Simulation summary

NH2NH adsorbed on Ru(0001) precovered with 9.8 NH per nm², 1.02 nm² cell
functional: optB88-vdW//rev-vdW-DF2
remark: the same calculation in rev-vdW-DF2 missed its lab check on clean surfaces; the layer rearranges into a higher form than its reference, and a lower one may exist
E_form using NH3 gas and H2 gas as references: 1.76 eV
ΔΔE_ads vs. clean surface (positive = weaker binding): 1.68 eV